{"formula": "tetragonal Sc4Ge2C", "sg": "I4/mmm", "xc": "r²SCAN", "number of electrons in occupied 2p states per C atom": 3.5, "band center ε_2p − E_F of occupied C states [eV]": -2.96}
{"formula": "Y2AlSb", "sg": "Amm2", "xc": "r2SCAN+rVV10", "number of electrons in occupied 5p states per Sb atom": 3.6, "band center ε_5p − E_F of occupied Sb states [eV]": -3.52}